First-principles data

At the r2SCAN+U+rVV10 level, rhombohedral K2AgMoBr6 (#166) shows a formation enthalpy of -1.21 eV atom⁻¹.